{"formula": "Ti8C4ON3", "sg": "R-3m", "xc": "r2SCAN", "states at the Fermi level [per eV per atom]": 0.36}
{"formula": "orthorhombic La2Ni9Al16", "sg": "Immm", "xc": "r2SCAN", "states at the Fermi level [per eV per atom]": 0.31}
{"formula": "rhombohedral Sr2Pt6GaB", "sg": "R-3m", "xc": "r2SCAN", "states at the Fermi level [per eV per atom]": 0.33}
{"formula": "orthorhombic Sr2GaSnSe5", "sg": "Cmc21", "xc": "r2SCAN+rVV10", "states at the Fermi level [per eV per atom]": 0.39}
{"formula": "trigonal TaGeSi", "sg": "P3212", "xc": "r2SCAN", "states at the Fermi level [per eV per atom]": 0.40}
{"formula": "monoclinic Ba3Pt4Zn7", "sg": "C2/m", "xc": "r2SCAN", "states at the Fermi level [per eV per atom]": 0.40}
{"formula": "BaMg2ZnGa", "sg": "I4mm", "xc": "r2SCAN", "states at the Fermi level [per eV per atom]": 0.54}
{"formula": "Ru2InSn", "sg": "P4/mmm", "xc": "r2SCAN", "states at the Fermi level [per eV per atom]": 0.31}
{"formula": "monoclinic Ba3Pt2Sn4", "sg": "C2/m", "xc": "r2SCAN", "states at the Fermi level [per eV per atom]": 0.47}
{"formula": "Ba6Tc2ON6", "sg": "R-3", "xc": "r2SCAN", "states at the Fermi level [per eV per atom]": 0.39}
{"formula": "orthorhombic PtAg8Au2", "sg": "Immm", "xc": "r2SCAN", "states at the Fermi level [per eV per atom]": 0.28}
{"formula": "orthorhombic La2RhPtZn4", "sg": "Amm2", "xc": "r2SCAN", "states at the Fermi level [per eV per atom]": 0.45}
{"formula": "hexagonal MnNi3", "sg": "P63/mmc", "xc": "r2SCAN", "states at the Fermi level [per eV per atom]": 0.65}
{"formula": "L10 MnGa", "xc": "r2SCAN", "states at the Fermi level [per eV per atom]": 0.33}
{"formula": "orthorhombic LaY2Pd", "sg": "Cmcm", "xc": "r2SCAN", "states at the Fermi level [per eV per atom]": 0.92}
{"formula": "kappa-phase Zr9Mo4B", "xc": "r2SCAN", "states at the Fermi level [per eV per atom]": 0.71}